Relaxed structures from a DFT study of interstitial Ga in GaP (F-43m)

They can include metastable forms and reference structures, such as a clean host or a free molecule. Learned potentials proposed many of the starting structures, and made any amorphous part.

A periodic cell (Ga109P108, net moment 1 μB), relaxed in HSE06:
217
Lattice="0 0 16.3558 0 16.3559 0 -16.3559 0 0" pbc="T T T"
Ga -10.908 0.001 0
Ga -8.182 2.728 0.001
Ga -13.605 2.76 0.007
Ga -2.765 2.76 0.04
Ga -10.891 5.466 0.003
Ga -5.464 5.462 0
Ga -0.001 5.466 0.008
Ga -13.623 8.179 -0.001
Ga -8.179 8.175 -0.001
Ga -2.73 8.177 -0.001
Ga -13.597 13.595 0.016
Ga -0.849 1.079 1.082
P -9.545 1.364 1.364
P -4.14 1.367 1.371
P -12.245 4.115 1.369
P -6.826 4.099 1.363
P -1.338 4.115 1.4
P -14.985 6.822 1.367
P -9.537 6.825 1.366
P -4.094 6.818 1.364
P -12.262 9.542 1.362
P -6.827 9.532 1.365
P -1.364 9.538 1.362
P -4.128 12.229 1.368
P -14.99 12.253 1.355
P -9.544 12.265 1.363
P -1.446 14.904 1.388
P -12.27 14.997 1.369
P -6.826 14.986 1.365
P -14.89 1.466 1.458
Ga -8.183 0.001 2.728
Ga -10.902 2.731 2.731
Ga -5.481 2.736 2.737
Ga -13.596 5.488 2.731
Ga -8.181 5.46 2.73
Ga -2.726 5.472 2.738
Ga -16.354 8.181 2.729
Ga -10.892 8.192 2.728
Ga -5.455 8.179 2.728
Ga -13.624 10.9 2.727
Ga -8.178 10.907 2.726
Ga -2.729 10.898 2.725
Ga -16.334 13.614 2.726
Ga -10.904 13.632 2.726
Ga -5.462 13.626 2.728
Ga -13.61 0.01 2.755
Ga -2.77 0.034 2.767
Ga -16.243 2.864 2.863
P -12.247 1.369 4.113
P -6.827 1.363 4.099
P -1.34 1.4 4.112
P -9.539 4.094 4.094
P -4.089 4.089 4.09
P -12.245 6.839 4.099
P -6.814 6.817 4.092
P -1.361 6.828 4.102
P -14.992 9.544 4.09
P -9.534 9.549 4.092
P -4.091 9.54 4.091
P -12.267 12.27 4.088
P -6.818 12.265 4.09
P -1.366 12.269 4.084
P -14.998 15.002 4.089
P -9.542 14.994 4.092
P -4.114 14.983 4.112
P -14.917 4.197 4.196
Ga -13.632 13.633 5.448
Ga -8.178 13.63 5.45
Ga -10.892 0.003 5.465
Ga -5.467 0 5.465
Ga -0.003 0.008 5.465
Ga -13.597 2.731 5.487
Ga -8.181 2.73 5.46
Ga -2.727 2.737 5.472
Ga -10.896 5.458 5.458
Ga -5.45 5.452 5.452
Ga -0.002 5.502 5.502
Ga -13.624 8.189 5.456
Ga -8.175 8.181 5.454
Ga -2.729 8.183 5.458
Ga -10.901 10.909 5.451
Ga -5.453 10.904 5.45
Ga -0.003 10.905 5.45
Ga -2.728 13.628 5.455
P -14.985 1.367 6.821
P -9.537 1.366 6.824
P -4.094 1.364 6.818
P -12.245 4.099 6.838
P -6.814 4.092 6.816
P -1.361 4.102 6.827
P -14.98 6.841 6.84
P -9.534 6.819 6.819
P -4.09 6.816 6.816
P -12.259 9.546 6.815
P -6.813 9.542 6.815
P -1.363 9.542 6.815
P -14.993 12.267 6.81
P -9.537 12.267 6.812
P -4.09 12.263 6.814
P -12.266 14.993 6.812
P -6.822 14.99 6.82
P -1.365 14.992 6.816
Ga -13.624 0 8.178
Ga -8.18 -0.001 8.177
Ga -2.73 -0.001 8.176
Ga -16.353 2.729 8.18
Ga -10.891 2.728 8.192
Ga -5.455 2.727 8.179
Ga -13.624 5.457 8.188
Ga -8.174 5.454 8.181
Ga -2.729 5.457 8.183
Ga -10.901 8.179 8.179
Ga -5.453 8.178 8.178
Ga -0.001 8.183 8.183
Ga -13.627 10.905 8.172
Ga -8.177 10.903 8.176
Ga -2.73 10.899 8.173
Ga -10.9 13.629 8.169
Ga -5.454 13.626 8.174
Ga 0 13.626 8.174
P -12.261 1.362 9.541
P -6.826 1.366 9.532
P -1.364 1.363 9.537
P -14.991 4.091 9.543
P -9.533 4.092 9.549
P -4.09 4.09 9.54
P -12.259 6.816 9.546
P -6.812 6.815 9.542
P -1.363 6.815 9.542
P -14.983 9.528 9.527
P -9.537 9.54 9.54
P -4.09 9.539 9.539
P -12.256 12.263 9.528
P -6.814 12.264 9.538
P -1.363 12.256 9.529
P -14.989 14.988 9.534
P -9.538 14.989 9.532
P -4.094 14.989 9.535
Ga -13.622 2.728 10.899
Ga -8.177 2.725 10.908
Ga -2.728 2.724 10.899
Ga -5.452 5.45 10.905
Ga -10.9 5.451 10.908
Ga -0.002 5.451 10.905
Ga -13.627 8.173 10.904
Ga -8.176 8.176 10.903
Ga -2.73 8.172 10.9
Ga -10.902 10.9 10.9
Ga -5.452 10.901 10.901
Ga -0.003 10.869 10.868
Ga -13.616 13.624 10.885
Ga -8.182 13.624 10.897
Ga -2.728 13.616 10.885
Ga -5.475 16.35 10.882
Ga -0.004 16.346 10.891
Ga -10.892 16.352 10.892
P -4.125 1.367 12.232
P -14.96 12.197 12.196
P -12.249 14.987 12.247
P -1.354 14.964 12.246
P -14.987 1.356 12.25
P -9.543 1.363 12.265
P -12.266 4.089 12.268
P -6.816 4.089 12.267
P -1.365 4.084 12.269
P -14.992 6.811 12.266
P -9.536 6.812 12.267
P -4.089 6.812 12.264
P -12.256 9.529 12.262
P -6.814 9.538 12.264
P -1.363 9.53 12.255
P -9.541 12.262 12.262
P -4.09 12.263 12.263
P -6.825 14.99 12.259
Ga -16.314 13.537 13.536
Ga -13.593 0.018 13.593
Ga -16.329 2.727 13.611
Ga -10.902 2.727 13.631
Ga -5.459 2.726 13.628
Ga -8.177 5.45 13.63
Ga -13.631 5.45 13.632
Ga -2.727 5.454 13.629
Ga -10.899 8.17 13.628
Ga -5.453 8.174 13.626
Ga 0 8.175 13.625
Ga -13.617 10.886 13.624
Ga -8.181 10.897 13.624
Ga -2.728 10.886 13.617
Ga -10.9 13.626 13.627
Ga -5.469 13.621 13.621
Ga -2.783 16.32 13.558
Ga -8.184 16.354 13.625
P -1.435 1.385 14.903
P -14.87 14.873 14.868
P -12.268 1.371 14.996
P -6.824 1.365 14.987
P -14.995 4.092 15
P -9.541 4.092 14.993
P -4.107 4.107 14.986
P -12.265 6.813 14.992
P -6.82 6.818 14.99
P -1.364 6.817 14.992
P -14.989 9.535 14.988
P -9.537 9.532 14.989
P -4.094 9.536 14.989
P -12.25 12.247 14.987
P -1.354 12.248 14.964
P -6.825 12.259 14.989
P -9.544 14.992 14.992
P -4.113 14.984 14.986
Ga -0.593 15.561 15.565
Ga -0.005 10.892 16.345
Ga -2.786 13.555 16.323
Ga -10.892 10.892 16.353
Ga -5.477 10.881 16.35
Ga -8.184 13.625 16.354
Ga -5.48 16.351 16.353

A periodic cell (Ga109P108, charge +3), relaxed in HSE06:
217
Lattice="0 0 16.3558 0 16.3559 0 -16.3559 0 0" pbc="T T T"
P -4.124 1.392 1.334
P -1.392 4.124 1.334
P -14.965 12.232 1.336
P -12.232 14.965 1.337
P -14.983 1.373 1.353
P -9.532 1.365 1.361
P -12.253 4.103 1.379
P -6.822 4.097 1.358
P -14.991 6.824 1.361
P -9.538 6.818 1.364
P -4.098 6.822 1.358
P -12.259 9.535 1.359
P -6.818 9.538 1.364
P -1.365 9.532 1.361
P -9.535 12.259 1.359
P -4.103 12.253 1.379
P -6.824 14.991 1.361
P -1.373 14.983 1.353
Ga -13.465 0 2.726
Ga -8.178 0 2.726
Ga -2.891 0.001 2.725
Ga 0 0 2.726
Ga -10.872 2.736 2.722
Ga -5.485 2.736 2.729
Ga -0.001 2.891 2.725
Ga -13.62 5.484 2.722
Ga -8.178 5.459 2.726
Ga -2.737 5.485 2.729
Ga -10.897 8.177 2.726
Ga -5.459 8.178 2.726
Ga 0 8.178 2.726
Ga -13.619 10.871 2.731
Ga -8.178 10.897 2.726
Ga -2.736 10.872 2.722
Ga 0 13.465 2.726
Ga -10.871 13.619 2.731
Ga -5.484 13.62 2.722
P -12.232 1.39 4.117
P -6.824 1.365 4.091
P -1.372 1.373 4.098
P -14.966 4.123 4.116
P -9.535 4.097 4.093
P -4.104 4.104 4.071
P -12.259 6.821 4.093
P -6.818 6.818 4.087
P -1.365 6.824 4.091
P -14.99 9.531 4.091
P -9.537 9.537 4.088
P -4.097 9.535 4.093
P -1.39 12.232 4.117
P -12.252 12.252 4.073
P -6.821 12.259 4.093
P -14.982 14.982 4.1
P -9.531 14.99 4.091
P -4.123 14.966 4.116
Ga -5.484 0.003 5.462
Ga -13.614 2.742 5.468
Ga -8.18 2.732 5.458
Ga -10.898 5.458 5.456
Ga -5.467 5.467 5.464
Ga -0.003 5.484 5.462
Ga -13.623 8.175 5.459
Ga -8.177 8.177 5.458
Ga -2.732 8.18 5.458
Ga -16.351 10.871 5.463
Ga -10.888 10.888 5.465
Ga -5.458 10.898 5.456
Ga -8.175 13.623 5.459
Ga -2.742 13.614 5.468
Ga -10.871 16.351 5.463
Ga 0 0 5.617
Ga -2.834 2.834 5.558
Ga -13.523 13.522 5.559
P -4.103 1.347 6.829
P -14.965 1.39 6.85
P -9.535 1.367 6.823
P -12.259 4.096 6.823
P -6.817 4.091 6.817
P -1.347 4.103 6.828
P -14.989 6.821 6.823
P -9.539 6.816 6.817
P -4.091 6.817 6.817
P -12.264 9.538 6.818
P -6.816 9.539 6.817
P -1.367 9.535 6.823
P -15.008 12.252 6.83
P -9.538 12.264 6.818
P -4.096 12.259 6.822
P -12.252 15.008 6.83
P -6.821 14.988 6.823
P -1.389 14.965 6.849
Ga -8.177 0 8.185
Ga -2.736 0.003 8.209
Ga -10.898 2.729 8.184
Ga -5.467 2.737 8.192
Ga -0.003 2.736 8.21
Ga -13.626 5.458 8.184
Ga -8.179 5.456 8.183
Ga -2.737 5.467 8.192
Ga -10.899 8.176 8.183
Ga -5.456 8.179 8.183
Ga 0 8.177 8.185
Ga -13.617 10.888 8.194
Ga -8.176 10.899 8.183
Ga -2.729 10.898 8.184
Ga -16.351 13.619 8.21
Ga -10.888 13.617 8.194
Ga -5.458 13.626 8.184
Ga -13.619 16.351 8.21
P -12.259 1.367 9.547
P -6.818 1.362 9.544
P -1.365 1.365 9.55
P -14.989 4.097 9.547
P -9.54 4.091 9.542
P -4.091 4.091 9.542
P -12.265 6.816 9.543
P -6.816 6.816 9.541
P -1.362 6.818 9.544
P -14.994 9.537 9.545
P -9.54 9.54 9.542
P -4.091 9.54 9.542
P -12.264 12.264 9.544
P -6.816 12.265 9.542
P -1.367 12.259 9.547
P -9.537 14.993 9.545
P -4.097 14.989 9.547
P -14.99 14.99 9.551
Ga -10.897 0 10.904
Ga -5.459 0 10.903
Ga 0 0 10.904
Ga -13.624 2.732 10.902
Ga -8.178 2.731 10.904
Ga -2.733 2.733 10.905
Ga -10.899 5.456 10.903
Ga -5.457 5.457 10.905
Ga 0 5.459 10.903
Ga -13.624 8.177 10.904
Ga -8.178 8.178 10.904
Ga -2.731 8.178 10.904
Ga -10.899 10.899 10.906
Ga -5.456 10.899 10.903
Ga 0 10.897 10.904
Ga -13.623 13.623 10.907
Ga -8.177 13.624 10.904
Ga -2.732 13.624 10.901
P -14.991 1.365 12.258
P -9.538 1.362 12.264
P -4.098 1.368 12.26
P -12.265 4.091 12.265
P -6.817 4.092 12.265
P -1.368 4.098 12.26
P -14.994 6.818 12.264
P -9.54 6.816 12.266
P -4.092 6.817 12.265
P -12.265 9.539 12.266
P -6.816 9.54 12.266
P -1.362 9.538 12.264
P -14.989 12.259 12.261
P -9.539 12.265 12.266
P -4.091 12.265 12.265
P -12.259 14.988 12.261
P -6.818 14.994 12.264
P -1.365 14.991 12.258
Ga -13.62 0.003 13.598
Ga -8.179 0 13.623
Ga -16.353 2.737 13.597
Ga -10.89 2.737 13.615
Ga -5.459 2.73 13.623
Ga -13.618 5.467 13.615
Ga -8.177 5.457 13.625
Ga -2.731 5.459 13.623
Ga -10.899 8.179 13.625
Ga -5.457 8.177 13.625
Ga 0 8.178 13.623
Ga -13.626 10.898 13.624
Ga -8.179 10.899 13.625
Ga -2.737 10.89 13.615
Ga -10.898 13.626 13.624
Ga -5.467 13.618 13.615
Ga -0.003 13.62 13.598
Ga -2.736 16.353 13.597
P -12.253 1.347 14.979
P -6.822 1.368 14.984
P -1.392 1.392 14.958
P -15.011 4.104 14.978
P -9.54 4.091 14.99
P -4.098 4.098 14.984
P -12.265 6.817 14.991
P -6.817 6.817 14.99
P -1.368 6.822 14.984
P -14.989 9.535 14.985
P -9.54 9.54 14.991
P -4.091 9.54 14.99
P -12.259 12.259 14.985
P -6.817 12.265 14.991
P -1.347 12.253 14.979
P -14.966 14.966 14.959
P -9.535 14.989 14.985
P -4.104 15.011 14.978
Ga -0.001 0.001 16.191
Ga -13.524 2.834 16.248
Ga -2.834 13.524 16.248
Ga -10.872 0.003 16.346
Ga -8.177 2.733 16.349
Ga -2.744 2.744 16.338
Ga -16.353 5.485 16.345
Ga -10.89 5.467 16.345
Ga -13.624 8.18 16.349
Ga -2.733 8.177 16.349
Ga -5.467 10.89 16.345
Ga -0.003 10.872 16.346
Ga -13.614 13.614 16.34
Ga -8.18 13.624 16.349
Ga -5.485 16.353 16.345
Ga -5.459 5.459 16.351
Ga -8.178 8.178 16.351
Ga -10.898 10.898 16.353

A periodic cell (Ga109P108, charge +3), relaxed in HSE06:
217
Lattice="0 0 16.3558 0 16.3559 0 -16.3559 0 0" pbc="T T T"
P -14.958 1.335 1.336
P -6.85 4.117 1.334
P -4.117 6.849 1.334
P -1.335 14.958 1.336
P -9.55 1.361 1.36
P -4.098 1.353 1.353
P -12.258 4.091 1.361
P -1.353 4.098 1.353
P -14.979 6.828 1.379
P -9.548 6.823 1.357
P -12.264 9.544 1.363
P -6.823 9.548 1.357
P -1.361 9.55 1.36
P -14.985 12.26 1.359
P -9.544 12.264 1.363
P -4.091 12.258 1.361
P -12.26 14.984 1.358
P -6.829 14.979 1.379
Ga -16.191 2.726 2.726
Ga -10.904 2.726 2.726
Ga -5.617 2.727 2.725
Ga -2.726 2.726 2.725
Ga -13.598 5.461 2.722
Ga -8.211 5.462 2.728
Ga -2.727 5.617 2.725
Ga -16.346 8.209 2.722
Ga -10.904 8.184 2.725
Ga -5.462 8.211 2.728
Ga -13.623 10.903 2.726
Ga -8.185 10.904 2.725
Ga -2.726 10.904 2.726
Ga -16.345 13.597 2.73
Ga -10.903 13.623 2.726
Ga -5.461 13.598 2.722
Ga -2.726 16.191 2.726
Ga -13.597 16.345 2.73
Ga -8.21 16.346 2.722
P -6.849 1.336 4.116
P -12.257 1.36 4.091
P -1.352 1.352 4.099
P -14.958 4.115 4.117
P -9.55 4.091 4.09
P -4.098 4.098 4.098
P -12.261 6.822 4.092
P -6.83 6.83 4.071
P -1.336 6.848 4.116
P -14.985 9.546 4.093
P -9.544 9.544 4.087
P -4.091 9.55 4.09
P -12.263 12.263 4.088
P -6.823 12.261 4.092
P -1.36 12.257 4.091
P -14.978 14.977 4.073
P -9.546 14.985 4.093
P -4.115 14.958 4.117
Ga -13.597 2.721 5.462
Ga -8.209 2.729 5.461
Ga -16.34 5.467 5.468
Ga -10.906 5.458 5.458
Ga -13.624 8.183 5.455
Ga -8.193 8.193 5.463
Ga -2.729 8.209 5.461
Ga -16.349 10.901 5.458
Ga -10.903 10.903 5.458
Ga -5.458 10.906 5.458
Ga -13.613 13.613 5.465
Ga -8.183 13.624 5.455
Ga -2.721 13.597 5.462
Ga -10.901 16.349 5.459
Ga -5.467 16.34 5.468
Ga -2.726 2.726 5.616
Ga -5.56 5.56 5.557
Ga -16.248 16.248 5.559
P -4.115 1.335 6.849
P -14.978 1.378 6.83
P -9.546 1.358 6.822
P -12.26 4.093 6.823
P -6.829 4.073 6.828
P -1.335 4.115 6.849
P -14.985 6.822 6.822
P -9.543 6.817 6.816
P -4.073 6.829 6.828
P -12.265 9.542 6.817
P -6.817 9.543 6.816
P -1.359 9.546 6.822
P -14.99 12.263 6.817
P -9.542 12.265 6.817
P -4.093 12.26 6.823
P -12.264 14.99 6.817
P -6.822 14.985 6.822
P -1.378 14.978 6.83
Ga -16.345 2.721 8.21
Ga -10.903 2.725 8.184
Ga -5.461 2.729 8.209
Ga -13.624 5.455 8.184
Ga -8.193 5.463 8.192
Ga -2.729 5.461 8.209
Ga -16.352 8.183 8.184
Ga -10.905 8.182 8.182
Ga -5.463 8.193 8.192
Ga -13.624 10.901 8.183
Ga -8.182 10.905 8.182
Ga -2.726 10.903 8.184
Ga -16.343 13.613 8.194
Ga -10.901 13.624 8.183
Ga -5.455 13.624 8.184
Ga -13.613 16.343 8.194
Ga -2.721 16.345 8.21
Ga -8.183 16.352 8.184
P -12.263 1.363 9.544
P -6.823 1.359 9.546
P -14.985 4.093 9.547
P -9.544 4.088 9.543
P -4.091 4.091 9.549
P -12.265 6.817 9.542
P -6.817 6.817 9.542
P -1.359 6.822 9.546
P -14.99 9.542 9.542
P -9.542 9.542 9.541
P -4.088 9.544 9.543
P -12.266 12.265 9.542
P -6.817 12.265 9.542
P -1.363 12.263 9.544
P -14.99 14.99 9.544
P -9.542 14.99 9.542
P -4.093 14.984 9.547
P -1.36 1.36 9.55
Ga -13.623 2.725 10.904
Ga -8.185 2.726 10.903
Ga -2.726 2.726 10.903
Ga -16.349 5.458 10.901
Ga -10.904 5.457 10.903
Ga -5.459 5.459 10.905
Ga -13.625 8.182 10.902
Ga -8.183 8.183 10.904
Ga -2.726 8.184 10.903
Ga -16.349 10.903 10.904
Ga -10.903 10.903 10.904
Ga -5.457 10.904 10.903
Ga -13.624 13.624 10.906
Ga -8.182 13.625 10.902
Ga -2.726 13.623 10.904
Ga -16.349 16.349 10.906
Ga -10.903 16.349 10.904
Ga -5.458 16.349 10.901
P -14.985 1.358 12.261
P -9.544 1.364 12.263
P -4.091 1.361 12.257
P -12.264 4.088 12.263
P -6.823 4.094 12.259
P -1.361 4.091 12.258
P -14.991 6.817 12.264
P -9.543 6.818 12.264
P -4.094 6.823 12.259
P -12.266 9.542 12.265
P -6.818 9.543 12.264
P -1.364 9.544 12.263
P -14.99 12.265 12.266
P -9.542 12.266 12.265
P -4.088 12.264 12.263
P -12.265 14.99 12.266
P -6.817 14.991 12.264
P -1.359 14.985 12.261
Ga -16.346 2.729 13.598
Ga -10.904 2.726 13.623
Ga -5.462 2.723 13.596
Ga -13.615 5.463 13.615
Ga -8.185 5.456 13.622
Ga -2.723 5.462 13.596
Ga -16.344 8.193 13.614
Ga -10.903 8.183 13.624
Ga -5.456 8.185 13.622
Ga -13.625 10.905 13.625
Ga -8.183 10.903 13.624
Ga -2.726 10.904 13.623
Ga -16.352 13.624 13.624
Ga -10.905 13.625 13.625
Ga -5.463 13.615 13.614
Ga -8.193 16.344 13.614
Ga -2.729 16.346 13.598
Ga -13.624 16.352 13.624
P -1.336 1.336 14.959
P -12.261 1.359 14.985
P -6.83 1.381 14.977
P -14.979 4.073 14.979
P -9.548 4.094 14.984
P -4.117 4.117 14.958
P -12.266 6.817 14.99
P -6.824 6.824 14.983
P -1.381 6.83 14.977
P -14.991 9.543 14.99
P -9.543 9.543 14.989
P -4.094 9.548 14.984
P -12.266 12.265 14.99
P -6.817 12.265 14.99
P -1.359 12.261 14.985
P -14.985 14.985 14.985
P -9.543 14.991 14.99
P -4.073 14.979 14.979
Ga -2.727 2.727 16.19
Ga -16.25 5.56 16.247
Ga -5.56 16.25 16.247
Ga -13.598 2.729 16.346
Ga -8.211 2.723 16.345
Ga -10.903 5.459 16.348
Ga -5.469 5.469 16.338
Ga -13.615 8.193 16.344
Ga -2.723 8.211 16.345
Ga -16.349 10.906 16.349
Ga -5.459 10.903 16.348
Ga -8.193 13.615 16.344
Ga -2.729 13.598 16.346
Ga -16.34 16.34 16.34
Ga -10.906 16.349 16.349
Ga -8.185 8.185 16.351
Ga -10.904 10.904 16.35
Ga -13.624 13.624 16.352

A periodic cell (Ga109P108, charge +1), relaxed in HSE06:
217
Lattice="0 0 16.3558 0 16.3559 0 -16.3559 0 0" pbc="T T T"
P -14.958 1.343 1.342
P -4.141 1.307 1.31
P -6.848 4.109 1.343
P -1.307 4.141 1.31
P -4.109 6.848 1.343
P -1.343 14.958 1.342
P -9.546 1.361 1.36
P -12.262 4.091 1.36
P -14.97 6.838 1.363
P -9.547 6.822 1.36
P -12.26 9.547 1.362
P -6.822 9.547 1.36
P -1.361 9.546 1.36
P -14.985 12.26 1.359
P -9.547 12.26 1.362
P -4.091 12.262 1.36
P -12.26 14.985 1.359
P -6.838 14.97 1.363
Ga -16.233 2.726 2.726
Ga -10.904 2.726 2.725
Ga -5.573 2.725 2.726
Ga -2.729 2.729 2.723
Ga -13.609 5.467 2.72
Ga -8.197 5.466 2.731
Ga -2.725 5.573 2.726
Ga -16.341 8.198 2.72
Ga -10.904 8.186 2.726
Ga -5.466 8.197 2.731
Ga -13.622 10.904 2.726
Ga -8.186 10.903 2.726
Ga -2.726 10.904 2.725
Ga -16.342 13.609 2.73
Ga -10.904 13.622 2.726
Ga -5.467 13.609 2.72
Ga -2.726 16.233 2.726
Ga -13.609 16.342 2.73
Ga -8.199 16.341 2.72
P -6.85 1.342 4.109
P -1.31 1.31 4.141
P -12.261 1.361 4.09
P -14.958 4.11 4.108
P -9.546 4.091 4.09
P -4.141 4.141 4.144
P -12.26 6.823 4.091
P -6.835 6.835 4.088
P -1.342 6.85 4.109
P -14.985 9.547 4.091
P -9.547 9.547 4.089
P -4.091 9.546 4.09
P -12.261 12.261 4.089
P -6.823 12.26 4.091
P -1.361 12.261 4.09
P -14.972 14.972 4.086
P -9.547 14.985 4.091
P -4.11 14.958 4.108
Ga -13.609 2.721 5.465
Ga -8.199 2.731 5.466
Ga -16.349 5.459 5.458
Ga -10.904 5.457 5.456
Ga -5.521 5.521 5.525
Ga -13.626 8.181 5.454
Ga -8.192 8.192 5.458
Ga -2.731 8.198 5.466
Ga -16.351 10.903 5.456
Ga -10.904 10.904 5.456
Ga -5.457 10.904 5.456
Ga -13.615 13.615 5.458
Ga -8.181 13.626 5.454
Ga -2.721 13.609 5.466
Ga -16.288 16.287 5.52
Ga -5.459 16.349 5.458
Ga -10.903 16.351 5.456
Ga -2.726 2.726 5.574
P -4.11 1.343 6.849
P -14.972 1.365 6.835
P -9.547 1.36 6.822
P -12.26 4.092 6.822
P -6.838 4.088 6.837
P -1.343 4.11 6.849
P -14.989 6.818 6.818
P -9.544 6.818 6.818
P -4.088 6.838 6.837
P -12.266 9.542 6.817
P -6.818 9.543 6.818
P -1.36 9.547 6.822
P -14.99 12.264 6.818
P -9.542 12.266 6.817
P -4.092 12.26 6.822
P -12.265 14.989 6.818
P -6.818 14.989 6.818
P -1.365 14.972 6.835
Ga -16.342 2.721 8.198
Ga -10.904 2.726 8.185
Ga -5.467 2.731 8.198
Ga -13.626 5.454 8.181
Ga -8.193 5.458 8.193
Ga -2.732 5.467 8.198
Ga -16.353 8.181 8.181
Ga -10.905 8.181 8.18
Ga -5.458 8.193 8.193
Ga -13.627 10.902 8.18
Ga -8.181 10.905 8.18
Ga -2.726 10.904 8.185
Ga -16.349 13.615 8.192
Ga -10.903 13.627 8.18
Ga -5.454 13.626 8.181
Ga -13.615 16.349 8.192
Ga -2.721 16.342 8.198
Ga -8.181 16.353 8.181
P -12.261 1.362 9.546
P -6.823 1.36 9.547
P -1.361 1.361 9.546
P -14.985 4.092 9.547
P -9.547 4.09 9.547
P -4.091 4.091 9.546
P -12.266 6.817 9.541
P -6.818 6.818 9.543
P -1.36 6.823 9.547
P -14.99 9.542 9.541
P -9.542 9.542 9.541
P -4.09 9.547 9.547
P -12.266 12.266 9.541
P -6.817 12.266 9.541
P -1.362 12.261 9.546
P -14.99 14.99 9.543
P -9.542 14.99 9.541
P -4.092 14.985 9.547
Ga -13.622 2.726 10.903
Ga -8.186 2.726 10.904
Ga -2.726 2.726 10.903
Ga -16.351 5.457 10.903
Ga -10.904 5.455 10.904
Ga -5.456 5.456 10.904
Ga -13.627 8.181 10.902
Ga -8.181 8.18 10.905
Ga -2.726 8.186 10.904
Ga -16.352 10.904 10.903
Ga -10.904 10.904 10.903
Ga -5.455 10.904 10.904
Ga -13.627 13.627 10.905
Ga -8.181 13.627 10.902
Ga -2.726 13.622 10.903
Ga -16.351 16.351 10.904
Ga -10.904 16.351 10.903
Ga -5.457 16.351 10.903
P -14.985 1.36 12.26
P -9.547 1.362 12.26
P -4.091 1.361 12.261
P -12.26 4.09 12.26
P -6.822 4.092 12.26
P -1.361 4.091 12.261
P -14.989 6.818 12.264
P -9.542 6.817 12.265
P -4.092 6.822 12.26
P -12.266 9.542 12.265
P -6.817 9.542 12.265
P -1.362 9.547 12.26
P -14.99 12.266 12.265
P -9.542 12.266 12.265
P -4.09 12.26 12.26
P -12.266 14.99 12.265
P -6.818 14.989 12.264
P -1.36 14.985 12.26
Ga -16.341 2.731 13.608
Ga -10.903 2.726 13.621
Ga -5.466 2.72 13.61
Ga -13.614 5.458 13.614
Ga -8.181 5.454 13.626
Ga -2.72 5.466 13.61
Ga -16.349 8.192 13.615
Ga -10.902 8.18 13.627
Ga -5.454 8.181 13.626
Ga -13.627 10.905 13.626
Ga -8.181 10.902 13.627
Ga -2.726 10.903 13.621
Ga -16.353 13.626 13.626
Ga -10.905 13.627 13.626
Ga -5.458 13.614 13.614
Ga -8.192 16.349 13.615
Ga -2.731 16.341 13.609
Ga -13.626 16.353 13.626
P -1.342 1.342 14.957
P -12.26 1.36 14.984
P -6.835 1.363 14.972
P -14.97 4.088 14.969
P -9.547 4.092 14.985
P -4.109 4.109 14.959
P -12.264 6.818 14.989
P -6.819 6.818 14.989
P -1.363 6.835 14.972
P -14.989 9.543 14.989
P -9.542 9.542 14.99
P -4.092 9.547 14.985
P -12.266 12.266 14.99
P -6.818 12.264 14.989
P -1.36 12.26 14.984
P -14.989 14.989 14.989
P -9.543 14.989 14.989
P -4.088 14.97 14.969
Ga -2.725 2.725 16.234
Ga -13.609 2.732 16.34
Ga -8.197 2.72 16.341
Ga -16.282 5.521 16.286
Ga -5.459 5.458 16.349
Ga -13.614 8.193 16.349
Ga -2.72 8.197 16.341
Ga -8.193 13.614 16.349
Ga -2.732 13.609 16.34
Ga -16.349 16.349 16.349
Ga -5.521 16.282 16.286
Ga -10.903 5.456 16.351
Ga -8.181 8.181 16.353
Ga -16.351 10.904 16.351
Ga -10.904 10.903 16.352
Ga -5.456 10.903 16.351
Ga -13.626 13.626 16.353
Ga -10.904 16.351 16.35
